Simulation summary

PBEsol predicts that Cd5SeTe4 [I-4m2] has a lowest optical phonon at the zone centre (negative if imaginary) of 29.24 cm⁻¹. PBEsol gives Au2HgSiS3Se [Cm] a lowest optical phonon at the zone centre (negative if imaginary) of 15.75 cm⁻¹. PET-OMat-S (machine-learned potential) predicts that AuPd2NiSn2 [P3m1] has a lowest optical phonon at the zone centre (negative if imaginary) of 47.39 cm⁻¹. PBEsol predicts that Mg2PbO4 [C2/m] has a lowest optical phonon at the zone centre (negative if imaginary) of 94.30 cm⁻¹, a mean electronic relative permittivity of 4.696, an onset of strong absorption (10 per μm) of 2.573 eV, a reflectance at 589 nm of 18.04 %, a refractive index at 589 nm of 2.436 and an extinction coefficient at 589 nm of 0.290. PBEsol predicts that TaAu2 [P6/mmm] has a lowest optical phonon at the zone centre (negative if imaginary) of 40.92 cm⁻¹. MACE-MPA-0 (machine-learned potential) gives Sc3HfCo4 [Pmmm] a lowest optical phonon at the zone centre (negative if imaginary) of 80.38 cm⁻¹. SevenNet-0 (machine-learned potential) predicts that Zr3VSb2As2 [P-6m2] has a lowest optical phonon at the zone centre (negative if imaginary) of 34.23 cm⁻¹. SevenNet-0+D3(BJ) (machine-learned potential) predicts that C4H12F4O2Te2Sn2 [P-1] has a lowest optical phonon at the zone centre (negative if imaginary) of 39.87 cm⁻¹.